crystal; space group; system; theory; lattice constant a [Å]; unit-cell parameter c [Å]; mass per unit volume [g/cc]; nearest-neighbor distance averaged over all atoms [Å]; shortest Sn–neighbor distance in the first coordination shell [Å]; strain component in the direction normal to (0001) [%]
AuIn2Sn2Sb; R3m; under biaxial strain of +2.4% in the (0001) plane; r2SCAN meta-GGA; 4.630; 27.45; 7.682; 2.900; 2.826; -2.623